Simulation summary

- amorphous Al2O3 bearing 7.2 fluorine atoms per square nanometer, surface Al atom (bonded to F and 3 O; 1.6 Å below the adsorbate-free surface's top heavy atom) beside intact adsorbed AlMe3, coverage = 0.90/nm2: r²SCAN ΔSCF on r²SCAN+rVV10 geometries (remark: its lab check passed, but had no case like this; one small patch, and a learned potential made the glass; the surface is metastable, as it has a lower form; partly dissociated, with a bond stretched by over 18%; at best metastable, as a reacted form is lower; a bond of the surface opens) ΔBE(Al 2p3/2) vs. the substrate peak -0.06 eV, initial-state contribution to the Al 2p3/2 core-level shift relative to the substrate peak -0.46 eV, core-hole screening contribution to the Al 2p3/2 BE shift relative to the substrate signal 0.40 eV
- bare NiAl(110), surface Al atom (bonded to 6 Ni and Al, and to 2 F of the adsorbate; 0.3 Å above the adsorbate-free surface's top heavy atom) beside reacted SF4 (split into S (on Al and Ni), 2 × F (on Al and Ni) and 2 × F (on Al)), coverage 1.08 per nm²: RPBE ΔSCF on r²SCAN+rVV10 geometries (remark: its lab check passed, but had no case like this; other products may be lower) ΔBE(Al 2p3/2) vs. the substrate peak 0.93 eV